First-principles data

At the MS2 level, the (11-20) facet of trigonal AlGaNP [P3m1, no. 156] (6.9 Å thick) (remark: doubtful: it includes the strain energy of another functional's geometry) shows a specific surface energy of 0.4 J/m².
At the PET-MAD-S 1.6 (machine-learned potential) level, the (100) surface of MoRuN2 [Pnnm] (7.4 Å film) shows a specific surface energy of 1.3 J/m².
At the PET-OMAD-S (machine-learned potential) level, the (001) facet of rock-salt CsCl (3.4 Å thick) shows a specific surface energy of 0.1 J/m².
At the PET-OMat-S (machine-learned potential) level, the (110) facet of tetragonal ordered Sc0.75In0.25N [P4/mmm, no. 123] (11.3 Å thick) shows a specific surface energy of 1.0 J/m².
According to DFT-PBE, the (11-20) facet of CuPt-ordered In0.5Ga0.5Sb (8.9 Å thick) (remark: doubtful: it includes the strain energy of another functional's geometry) has a specific surface energy of 0.3 J/m².
According to DFT-PBE, the (100) facet of orthorhombic ordered Zr0.5Ti0.5Si [Pmn2_1, no. 31] (3.7 Å thick) (remark: doubtful: it includes the strain energy of another functional's geometry) has a specific surface energy of 1.9 J/m².
At the DFT-PBE level, the (0001) surface of Mn3Ir [P63/mmc] (4.0 Å film) (remark: doubtful: it includes the strain energy of another functional's geometry) shows a specific surface energy of 2.5 J/m².
According to DFT-PBEsol, the (001) facet of cubic GaMo4Se8 (5.1 Å thick) has a specific surface energy of 0.5 J/m².
According to Tersoff (force field), the (100) surface of CSi3 [Fmm2] (8.5 Å film) has a specific surface energy of 1.6 J/m².
At the MACE-MPA-0 (machine-learned potential) level, the (100) facet of orthorhombic platinum nickel germanide PtNiGe [Pmmn, no. 59] (7.0 Å thick) shows a specific surface energy of 1.1 J/m².
According to DFT-PBE, the (11-20) facet of rhombohedral magnesium scandium aluminum oxide MgScAlO4 [R3m, no. 160] (4.9 Å thick) (remark: doubtful: it includes the strain energy of another functional's geometry) has a specific surface energy of 1.3 J/m².
According to SevenNet-l3i5 (machine-learned potential), the (101) surface of Zr4CuHg [P4/mmm] (6.2 Å film) has a specific surface energy of 1.1 J/m².
At the vdW-DF-C09 level, the (100) facet of tetragonal lanthanum cobalt silicide LaCoSi [P4/nmm, no. 129] (8.1 Å thick) (remark: doubtful: it includes the strain energy of another functional's geometry) shows a specific surface energy of 1.6 J/m².
According to revPBE, the (100) facet of stishovite (SiO2) [P4_2/mnm, no. 136] (10.5 Å thick) (remark: doubtful: it includes the strain energy of another functional's geometry) has a specific surface energy of 0.8 J/m². Experiment gives SiO2 (phase not stated) a mean surface energy of 0.287 J/m².
At the DFT-PBE level, the (010) facet of orthorhombic In3PAsSb [Imm2, no. 44] (6.5 Å thick) (remark: doubtful: it includes the strain energy of another functional's geometry) shows a specific surface energy of 0.4 J/m².
According to PBEsol+D3, the (100) facet of rutile MgF2 (11.7 Å thick) has a specific surface energy of 1.0 J/m².
According to DFT-r2SCAN, the (110) facet of tetragonal Ti-Ru-Ni-Al compound TiRuNiAl [P4mm, no. 99] (6.4 Å thick) (remark: doubtful: it includes the strain energy of another functional's geometry) has a specific surface energy of 2.1 J/m².
According to DFT-PBE, the (11-20) facet of rhombohedral silver bismuth sulfide AgBiS2 [R-3m, no. 166] (6.0 Å thick) (remark: doubtful: it includes the strain energy of another functional's geometry) has a specific surface energy of 0.5 J/m².
According to DFT-r2SCAN, the (001) surface of W2MoSi6 [C222] (13.2 Å film) has a specific surface energy of 2.1 J/m².
At the PET-OMat-S (machine-learned potential) level, the (001) facet of B1 PbTe (6.4 Å thick) shows a specific surface energy of 0.1 J/m².
According to DFT-PBEsol, the (100) facet of tetragonal yttrium ruthenium silicide YRu2Si2 [I4/mmm, no. 139] (6.2 Å thick) has a specific surface energy of 2.5 J/m².
At the SevenNet-l3i5 (machine-learned potential) level, the (110) facet of D03 W3Ta (9.0 Å thick) shows a specific surface energy of 3.1 J/m².
According to DFT-PBE, the (010) facet of monoclinic gallium telluride Ga2Te3 [Cc, no. 9] (19.3 Å thick) has a specific surface energy of 0.3 J/m².
According to WC, the (10-10) facet of wurtzite CdSe (15.2 Å thick) (remark: doubtful: it includes the strain energy of another functional's geometry) has a specific surface energy of 0.3 J/m².
At the DFT-PBEsol level, the (010) facet of orthorhombic titanium vanadium silicide TiVSi4 [Amm2, no. 38] (5.2 Å thick) shows a specific surface energy of 2.1 J/m².
According to MACE-MPA-0 (machine-learned potential), the (100) facet of orthorhombic PtNiGeSi [Pmn2_1, no. 31] (5.3 Å thick) has a specific surface energy of 1.4 J/m².
According to DFT-PBE, the (110) facet of tetragonal tin lead sulfide SnPbS2 [P4/mmm, no. 123] (14.6 Å thick) (remark: doubtful: it includes the strain energy of another functional's geometry) has a specific surface energy of 0.2 J/m².
At the MACE-MPA-0 (machine-learned potential) level, the (11-20) surface of Sc2O3 [R-3] (10.7 Å film) shows a specific surface energy of 1.3 J/m².
At the DFT-PBE level, the (11-20) facet of rhombohedral SnPbSTe [R3m, no. 160] (4.3 Å thick) (remark: doubtful: it includes the strain energy of another functional's geometry) shows a specific surface energy of 0.1 J/m².
At the MS2 level, the (010) facet of orthorhombic ordered Sn0.5Si0.5O2 [Cmmm, no. 65] (12.9 Å thick) (remark: doubtful: it includes the strain energy of another functional's geometry) shows a specific surface energy of 1.4 J/m².
According to MACE-MPA-0 (machine-learned potential), the (110) facet of tetragonal strontium palladium bismuth phosphide SrPd2BiP [I4mm, no. 107] (4.4 Å thick) has a specific surface energy of 0.5 J/m².
According to DFT-PBE, the (100) surface of alpha-cristobalite-like CO2 [P41212] (6.1 Å film) has a specific surface energy of -0.7 J/m².